Calculated properties

* free-standing brookite TiO$_2$(001) slab with 6 cation layers, top and bottom surfaces each with 1 NH$_3$ added per 50 Å², Miller indices of the 9.2 × 5.4 × 5.1 Å cell: LDA on r²SCAN+rVV10 geometries (remark: not checked against measurements; these methods wrongly put other TiO2 phases below rutile) total energy referenced to the bulk P42/mnm rutile phase and isolated NH$_3$ molecules (T = 0 K) 188.9 meV per cation, relative energy of the corresponding bulk phase (bulk rutile, P42/mnm, taken as zero) -31.7 meV per cation